Simulation summary

At the r2SCAN+rVV10 level, HNMe2 adsorbed on fluorinated bixbyite Y2O3(111), with 9.3 F per nm² (coverage 0.52 × 10¹⁴ cm⁻², molecular state) (remark: one of several forms of this termination) shows a shortest bond from adsorbate N to surface Y of 2.54 Å and a largest change in C-N bond length on adsorption of 0.019 Å.